SiO₂ (amorphous, OH surface density 4.1/nm²), etch step (*O)SiCl3 + HCl(g) → *OH + SiCl4(g) (HCl breaking the last Si-O back bond; once the site has reacted with 2 HCl), at the Si that starts bonded to O at 1.61, Cl at 2.01, Cl at 2.03 and Cl at 2.04 Å, whose 1.61 Å bond breaks, 1.45 nm² cell
functional: HSE06-D3(BJ)//r²SCAN+rVV10
remark: not checked against measurements; one patch of a glass that a learned potential made; one site of one small amorphous model; the surface is metastable, as it has a lower form
adsorption energy before reaction (negative if bound): -0.31 eV
reaction energy (from the separated reactants to the separated products): 0.29 eV

amorphous Si₃N₄ surface terminated with 4.3 NH₂ and 4.3 NH per nm², etch step (*N)3Si(OH) + H2O(g) → (*N)2Si(OH)2 + *NH (H2O breaking the Si-N back bond, with a neighbouring group of the surface as the proton's relay), at the Si that starts bonded to O at 1.65, N at 1.73, N at 1.78 and N at 1.79 Å, whose 1.73 Å bond breaks, 1.16 nm² cell
functional: rev-vdW-DF2//r²SCAN+rVV10
remark: not checked against measurements; one patch of a glass that a learned potential made; one site of one small amorphous model; the surface is metastable, as it has a lower form
adsorption energy before reaction (negative if bound): -0.81 eV
reaction energy (from the separated reactants to the product, at the best site found): -1.52 eV

hydroxylated m-HfO₂(-111) surface with 2.3 nm⁻² terminal and 2.3 nm⁻² bridging OH, reaction O-H* + SiI4 → O-SiI3* + HI (first ligand exchange), 1.31 nm² cell
functional: r²SCAN+rVV10
remark: not checked against measurements; includes a rearrangement of the surface; the reference surface relaxed to a lower form; the surface rearranged as it relaxed
adsorption energy before reaction (negative if bound): -1.31 eV

fluorinated α-Al2O3(0001), with 15.3 F per nm², ligand transfer F* + AlCl2(CH3) → Cl* + AlFCl(CH3), which hands Cl to a top Al atom (originally bonded to 3 O and 3 F), 1.37 nm² cell
functional: HSE06-D3(BJ)//r²SCAN+rVV10
remark: not checked against measurements
adsorption energy before reaction (negative if bound): -0.51 eV
reaction energy (from the separated reactants to the separated products, in the surface's lowest form found): 0.78 eV

NH-terminated TiN(111) with NH at every N site of the next layer, reaction N-H* + MgCp2 → N-Mg(C5H5)* + CpH (first ligand exchange), 0.93 nm² cell
functional: RPBE//r²SCAN+rVV10
remark: not checked against measurements
adsorption energy before reaction (negative if bound): 0.31 eV
reaction energy (from the separated reactants to the separated products): -0.18 eV
reaction energy (from the separated reactants to the adsorbed products, before desorption): 0.35 eV
desorption energy of the gaseous product: -0.53 eV

amorphous InGaZnO₄ with 6.9×10¹⁴ OH/cm², reaction O-SiH2Cl* + H2O → O-SiH2(OH)* + HCl (co-reactant's ligand exchange; following O-H* + SiH2Cl2 → O-SiH2Cl* + HCl; the grafted Si is bonded to one O of the surface), 1.16 nm² cell
functional: RPBE//r²SCAN+rVV10
remark: not checked against measurements; one patch of a glass that a learned potential made
adsorption energy before reaction (negative if bound): -0.24 eV
reaction energy (from the separated reactants to the separated products, at the best site found): 0.08 eV

uncovered (110) surface of SnO₂ in the rutile structure, ligand transfer O* + BBr3 → O-BBr2* + Br*, which hands Br to a top Sn atom (originally bonded to 5 O), 1.29 nm² cell
functional: RPBE//r²SCAN+rVV10
remark: not checked against measurements; sensitive to the slab's thickness
adsorption energy before reaction (negative if bound): 0.59 eV
reaction energy (from the separated reactants to the product): -1.64 eV

GaN(10-10), with one NH2 on each top Ga and one H on each top N, reaction N-H* + Ti(NMe2)4 → N-Ti(NMe2)3* + HNMe2 (first ligand exchange), 0.99 nm² cell
functional: HSE06-D3(BJ)//r²SCAN+rVV10
remark: not checked against measurements
adsorption energy before reaction (negative if bound): -0.90 eV
reaction energy (from the separated reactants to the separated products): -0.67 eV
reaction energy (from the separated reactants to the adsorbed products, before desorption): -0.37 eV

W(110) surface, no adsorbates or surface termination groups, reaction GaMe3 → GaMe2* + Me* (dissociative adsorption), 1.13 nm² cell
functional: RPBE//r²SCAN+rVV10
remark: not checked against measurements
adsorption energy before reaction (negative if bound): -0.36 eV
reaction energy (from the separated reactants to the product): -1.23 eV
reaction energy (from the separated reactants to the product, at the best site found): -1.38 eV

bare Au(111), etch step SF6(g) → F (on 2 Au) + SF5 (on 2 Au), where the SF5 is held only through its F, with no bond from its S to the surface (SF6 breaking its S-F bond), 1.16 nm² cell
functional: RPBE//r²SCAN+rVV10
remark: not checked against measurements
adsorption energy before reaction (negative if bound): 0.18 eV
reaction energy (from the separated reactants to the product): 1.08 eV

H-passivated Ge(100)-(2×1), each dimer atom bonded to one H, reaction Ge-H* + WF6 → Ge-F* + WHF5 (ligand's swap with surface hydrogen), 1.28 nm² cell
functional: rev-vdW-DF2//r²SCAN+rVV10
remark: not checked against measurements
adsorption energy before reaction (negative if bound): -0.30 eV
reaction energy (from the separated reactants to the separated products): 1.22 eV
reaction energy (from the separated reactants to the adsorbed products, before desorption): 0.54 eV
desorption energy of the gaseous product: 0.68 eV

GaF3(01-12) at its sixfold site, ligand transfer F* + TiCl4 → Cl* + TiFCl3, which hands Cl to a top Ga atom (originally bonded to 6 F), 2.01 nm² cell
functional: HSE06-D3(BJ)//r²SCAN+rVV10
remark: not checked against measurements
adsorption energy before reaction (negative if bound): -1.45 eV
reaction energy (from the separated reactants to the separated products): -0.24 eV
reaction energy (from the separated reactants to the adsorbed products, before desorption): -0.82 eV
desorption energy of the gaseous product: 0.58 eV
reaction energy (from the separated reactants to the separated products, in the surface's lowest form found): -0.45 eV

Si₀.₅Ge₀.₅(100)(2×1) with two H per dimer (one on each atom), etch step (*GeH)(*Si)2Si(OH) + H2O(g) → (*Si)2Si(OH)2 + *GeH2 (H2O breaking the Si-Ge dimer bond), at the Si that starts bonded to O at 1.66, Si at 2.35, Si at 2.36 and Ge at 2.47 Å, whose 2.47 Å bond breaks, 1.22 nm² cell
functional: r²SCAN+rVV10
remark: not checked against measurements; one random arrangement of the alloy
adsorption energy before reaction (negative if bound): -0.51 eV

clean AlN(10-10), reaction SiH4(g) → SiH3* + H* (dissociative adsorption; SiH3 goes to the Al atom and H to the N atom) at two top atoms that face each other across a trough (bare Al and bare N), 1.23 nm² cell
functional: ωB97M-V//r²SCAN+rVV10
remark: not checked against measurements
adsorption energy before reaction (negative if bound): -0.57 eV
reaction energy (from the separated reactants to the product): -1.54 eV

hydroxyl-covered β-Ga₂O₃(010) surface bearing 5.8 terminal and 5.8 bridging OH groups nm⁻², reaction O-GaEt2* + H2O2 → O-GaEt(OEt)* + H2O (oxidant's insertion; following O-H* + GaEt3 → O-GaEt2* + C2H6; the grafted Ga is bonded to one O and one OH of the surface), 1.37 nm² cell
functional: RPBE//r²SCAN+rVV10
remark: not checked against measurements
adsorption energy before reaction (negative if bound): -0.18 eV
reaction energy (from the separated reactants to the separated products): -3.72 eV
reaction energy (from the separated reactants to the separated products, at the best site found): -3.74 eV
reaction energy (from the separated reactants to the adsorbed products, before desorption): -3.94 eV
desorption energy of the gaseous product: 0.23 eV

hydroxylated hexagonal La2O3(0001), with 10.0 OH per nm², reaction O-H* + AlMe3 → O-AlMe2* + CH4 (first ligand exchange), 1.20 nm² cell
functional: r²SCAN+rVV10
remark: not checked against measurements
adsorption energy before reaction (negative if bound): -2.32 eV

H-covered Si(111), reaction GeCl2(g) + H* → GeHCl2* (insertion in a surface bond) at a surface Si atom, 1.15 nm² cell
functional: r²SCAN+rVV10
remark: not checked against measurements
adsorption energy before reaction (negative if bound): -0.42 eV
reaction energy (from the separated reactants to the product): -0.97 eV

diamond(100)-(2×1), with one H on each dimer atom, etch step (*C)2(*CH)CH + H2O(g) → (*C)2CH(OH) + *CH2 (H2O breaking the C-C dimer bond), 1.01 nm² cell
functional: RPBE//r²SCAN+rVV10
remark: not checked against measurements
adsorption energy before reaction (negative if bound): 0.06 eV
reaction energy (from the separated reactants to the product): 2.38 eV

otherwise clean GaN(10-10), with one In atom in the nearest like top site that isn't bonded to the site, reaction NH3(g) + CH3* → NH2* + CH4(g) (exchange with a surface group; the molecule's H atom bonds to the surface group's C atom, and the rest of the molecule stays on the surface) at a surface Ga atom, a neighbouring N bears H, 1.32 nm² cell
functional: rev-vdW-DF2//r²SCAN+rVV10
remark: not checked against measurements
adsorption energy before reaction (negative if bound): -1.50 eV
reaction energy (from the separated reactants to the separated products): -0.91 eV
reaction energy (from the separated reactants to the adsorbed products, before desorption): -1.11 eV
desorption energy of the gaseous product: 0.20 eV

(100) facet of LiF, ligand transfer F* + B(NMe2)3 → NMe2* + BF(NMe2)2, which hands NMe2 to a top Li atom (originally bonded to 5 F), 1.18 nm² cell
functional: HSE06-D3(BJ)//r²SCAN+rVV10
remark: not checked against measurements
adsorption energy before reaction (negative if bound): -0.84 eV
reaction energy (from the separated reactants to the separated products, in the surface's lowest form found): 2.12 eV

amorphous Si₂N₂O surface with 1.7 NH₂/nm², 3.4 OH/nm² and 3.4 NH/nm², etch step (*NH)(*O)SiF2 + HF(g) → (*NH)SiF3 + *OH (HF breaking the Si-O back bond; once the site has reacted with 1 HF), at the Si that starts bonded to F at 1.58, F at 1.60, O at 1.62 and N at 1.68 Å, whose 1.62 Å bond breaks, 1.18 nm² cell
functional: rev-vdW-DF2//r²SCAN+rVV10
remark: not checked against measurements; one patch of a glass that a learned potential made; one site of one small amorphous model; the surface is metastable, as it has a lower form
adsorption energy before reaction (negative if bound): -0.99 eV
reaction energy (from the separated reactants to the product, at the best site found): -0.74 eV

otherwise H-terminated Ge(001)-(2×1), reaction SiH2Cl2(g) → SiH2Cl* + Cl* (dissociative adsorption; SiH2Cl goes to the P atom and Cl to the Ge atom) at the two atoms of one dimer (bare Ge and bare P), 2.56 nm² cell
functional: HSE06-D3(BJ)//r²SCAN+rVV10
remark: not checked against measurements
adsorption energy before reaction (negative if bound): -0.57 eV
reaction energy (from the separated reactants to the product): -0.50 eV

hydroxylated monoclinic ZrO₂(-111) with 4.5×10¹⁴ cm⁻² bridging OH groups, reaction O-H* + ZrBr4 → O-ZrBr3* + HBr (first ligand exchange), 1.33 nm² cell
functional: HSE06-D3(BJ)//r²SCAN+rVV10
remark: not checked against measurements
adsorption energy before reaction (negative if bound): -3.63 eV
reaction energy (from the separated reactants to the separated products): -2.42 eV
reaction energy (from the separated reactants to the adsorbed products, before desorption): -3.21 eV
desorption energy of the gaseous product: 0.79 eV

rutile-structured GeO₂ (110) surface without adsorbates, etch step *GeBr2 + HBr(g) → *GeBr2-Br + H (on 1 O) (HBr splitting its H-Br bond; once the site has reacted with 2 HBr), 1.07 nm² cell
functional: HSE06-D3(BJ)//r²SCAN+rVV10
remark: not checked against measurements; sensitive to the slab's thickness
adsorption energy before reaction (negative if bound): -0.56 eV

LaF3(0001), ligand transfer F* + Ga(NMe2)3 → NMe2* + GaF(NMe2)2, which hands NMe2 to a top La atom (originally bonded to 9 F), 1.33 nm² cell
functional: rev-vdW-DF2//r²SCAN+rVV10
remark: not checked against measurements
adsorption energy before reaction (negative if bound): -1.45 eV
reaction energy (from the separated reactants to the separated products): 1.16 eV
reaction energy (from the separated reactants to the adsorbed products, before desorption): -0.05 eV
desorption energy of the gaseous product: 1.21 eV

α-AlF₃(01-12), 5c site, ligand transfer F* + Zn(C2H5)2 → C2H5* + ZnF(C2H5), which hands C2H5 to a top Al atom (originally bonded to 5 F), 1.92 nm² cell
functional: HSE06-D3(BJ)//r²SCAN+rVV10
remark: not checked against measurements
adsorption energy before reaction (negative if bound): -1.22 eV
reaction energy (from the separated reactants to the adsorbed products, before desorption): -0.60 eV
reaction energy (from the separated reactants to the separated products, in the surface's lowest form found): 1.32 eV

pristine monoclinic WO₃(001), etch step Cl2(g) → Cl (on 1 O) + Cl (on 1 W) (Cl2 breaking its Cl-Cl bond), 1.08 nm² cell
functional: rev-vdW-DF2//r²SCAN+rVV10
remark: not checked against measurements
adsorption energy before reaction (negative if bound): -0.40 eV
reaction energy (from the separated reactants to the product): 0.53 eV

clean GaAs(110) surface, reaction PH3(g) → PH2* + H* (dissociative adsorption; PH2 goes to the Al atom and H to the As atom) at two bonded surface atoms (bare Al and bare As), 1.35 nm² cell
functional: r²SCAN+rVV10
remark: not checked against measurements
adsorption energy before reaction (negative if bound): -1.00 eV
reaction energy (from the separated reactants to the product): -0.73 eV

hydrogen-terminated InN(0001) surface, reaction NH3(g) + H* → NH2* + H2(g) (exchange with a surface group; the molecule's H atom bonds to the surface group's H atom, and the rest of the molecule stays on the surface) at a surface In atom, H on three top atoms in four, 1.30 nm² cell
functional: r²SCAN+rVV10
remark: not checked against measurements
adsorption energy before reaction (negative if bound): -1.64 eV
reaction energy (from the separated reactants to the separated products): -0.53 eV
reaction energy (from the separated reactants to the adsorbed products, before desorption): -0.60 eV
desorption energy of the gaseous product: 0.07 eV

fluorinated wurtzite ZnO(10-10), with 11.9 F per nm², ligand transfer F* + BCl3 → Cl* + BFCl2, which hands Cl to a top Zn atom (originally bonded to 4 F and 1 O; already with 1 Cl in place of as many F), 1.34 nm² cell
functional: r²SCAN+rVV10
remark: not checked against measurements; the surface is metastable, as it has a lower form
adsorption energy before reaction (negative if bound): -0.69 eV
reaction energy (from the separated reactants to the separated products): -1.04 eV
reaction energy (from the separated reactants to the adsorbed products, before desorption): -1.50 eV
desorption energy of the gaseous product: 0.46 eV

Pt(111) surface, no adsorbates or surface termination groups, reaction TiCl4 → TiCl3* + Cl* (dissociative adsorption), 1.07 nm² cell
functional: rev-vdW-DF2//r²SCAN+rVV10
remark: not checked against measurements; its electronic state is in doubt
adsorption energy before reaction (negative if bound): -1.38 eV
reaction energy (from the separated reactants to the product): -1.31 eV

anatase TiO₂(001) surface hydroxylated with 4.7 singly coordinated (terminal) OH per nm², reaction OH* + H2S → SH* + H2O (surface group's replacement), 1.28 nm² cell
functional: RPBE//r²SCAN+rVV10
remark: not checked against measurements
adsorption energy before reaction (negative if bound): -0.14 eV
reaction energy (from the separated reactants to the separated products): 0.67 eV
reaction energy (from the separated reactants to the separated products, at the best site found): 0.51 eV
reaction energy (from the separated reactants to the adsorbed products, before desorption): 0.93 eV
desorption energy of the gaseous product: -0.26 eV